DFT results

* orthorhombic Ba₂CuO₃ (barium copper oxide) (space group Immm, No. 71), under biaxial strain of -0.8% in the (001) plane: r2SCAN maximum first-shell Cu–neighbour separation r_max 2.042 Å, strain perpendicular to the (001) plane 0.640 %
* orthorhombic C₂H₂N₂S₂ (space group Pbca, No. 61), external pressure of 3 GPa: r²SCAN+D3(BJ) (remark: doubtful: the cells may differ in a second way, such as a distortion that only some of them made, so their differences needn't come from the stated change) calculated minimum direct energy gap 2.937 eV
* tetragonal intermetallic Nb₃MoRu₂ (space group P4/mmm, No. 123), under biaxial strain of -2% in the (001) plane: MACE-MPA-0 (machine-learned potential) mean atomic volume 16.2 Å³/atom
* orthorhombic B2 Ba1 O7 Sc2 (space group Cmcm, No. 63): HSEsol calculated minimum direct energy gap 6.506 eV
* tetragonal intermetallic Au₄CuZnGa₂ (space group P4/mmm, No. 123): r2SCAN E_form -0.10 eV/atom
* orthorhombic MnCo₂B₄ (manganese cobalt boride) (space group Immm, No. 71), collinear uudd ordering: HSE06 maximum local spin moment 2.797 μ_B
* rhombohedral LiBiO₃ (lithium bismuth oxide) (space group R3c, No. 161): PBEsol CBM effective mass 0.49 m₀
* Au6Pd2Sn3Sb (space group Pmm2), on the lattice of Ni6Pd2Sn3Sb: PBEsol mean nearest-neighbour (NN) spacing 2.540 Å, mean bond length between the Au site and its 10 nearest neighbours 2.554 Å
* trigonal S4 Te2 Ti3 (space group P3m1, No. 156): HSE06+D3(BJ) electronic DOS in a window of about ±0.2 eV centered on the Fermi energy 0.168 states/eV per atom
* tetragonal Al2 S2 Se2 Zn1 (space group P-4, No. 81): TASK direction-averaged hole mass m_h (harmonic mean) 1.066 m₀
* RbCaLuF6 (space group P-6): WC mean atomic volume 13.4 Å³/atom
* tetragonal La2 O2 Pd1 Sb2 Zn1 (space group P-4m2, No. 115): r2SCAN electronic DOS in a window of about ±0.2 eV centered on the Fermi energy 0.257 states/eV per atom